a learned potential (on structures that it relaxed and DFT didn't) run on orthorhombic OsBeSi (Fdd2), ion: H, by: interstitial, charge: 1, directions: 1 finished: migration barrier for interstitial H⁺ along the easiest path, by a learned potential = 0.38 eV